Computed values

gallium zinc oxide (amorphous, 5 Ga per 1 Zn), O atom (neighbours Ga at 1.87 Å (which has 5 O), Ga at 1.93 Å (5 O), Ga at 1.95 Å (5 O)), quenched structure 3, no defects, broadening of 1 eV, energy axis shifted so the ZnO peak matches experiment by r²SCAN with half a core hole (remark: such values missed their lab check; a learned potential made the glass) → O K-edge absorption onset at a cross section of 0.25 Mb 532.67 eV, centre of gravity of the oxygen K-edge X-ray absorption spectrum over 528–548 eV 539.39 eV, O K-edge XAS peak position (1st of 5 peaks) 534.4 eV, E_peak (O K-edge XAS, 2nd of 5 peaks) 538.0 eV, photon energy at the 3rd of 5 O K-edge absorption maxima 540.1 eV, O K-edge NEXAFS peak position (4th of 5) 542.2 eV
indium zinc oxide (amorphous, 2 In per 1 Zn), O atom (neighbours Zn at 1.93 Å (which has 4 O), Zn at 2.12 Å (4 O), In at 2.12 Å (5 O), In at 2.24 Å (6 O)), quenched structure 6, no defects, broadening of 1 eV, energy axis shifted so the ZnO peak matches experiment by r²SCAN with a full core hole (remark: such values missed their lab check; a learned potential made the glass) → O K-edge absorption onset at a cross section of 0.25 Mb 531.72 eV, centre of gravity of the oxygen K-edge X-ray absorption spectrum over 528–548 eV 538.43 eV, O K-edge XAS peak position (1st of 2 peaks) 533.8 eV, E_peak (O K-edge XAS, 2nd of 2 peaks) 537.0 eV